First-principles data

| Compound | Space group | Method | Theoretical band gap [eV] |
|---|---|---|---|
| RbKNaAs | P-3m1 | HSE06 | 0.7 |
| CaIrSiN | P4/nmm | HSE06 | 0.0 |
| TiBr3 | P-1 | HSE06 | 2.4 |
| NiGaBO4 | Cmcm | HSE06 | 4.6 |